formula & symmetry & case & functional & remark & result \\
\hline
rhombohedral Hf$_{2}$N$_{4}$VZr & R3m & Sc-on-Hf substitution ($\mathrm{Sc_{Hf}}$) (site 2 of 2), site fraction 1/8 & DFT-PBEsol & - & net spin moment of the cell 0.094 μB; spin polarisation near the Fermi level 2.19 % \\
BaInCrF6 & P3m1 & Hg substituting for In, 1 in 6 & r2SCAN+rVV10 & doubtful: the cells may be in different spin or electronic states, so their differences needn't come from the stated change & net spin moment of the cell 19 μB \\
tetragonal GaGeNaS$_{4}$ & I-4 & Al-on-Ge substitution (AlGe), site fraction 1/4 & DFT-PBEsol & - & net spin moment of the cell 0.908 μB; largest spin moment on one atom 0.077 μB \\
K2NaCrF6 & Fm-3m & neutral F interstitial, 30-atom cell & DFT-PBEsol & - & net spin moment of the cell 8 μB; largest spin moment on one atom 2.473 μB \\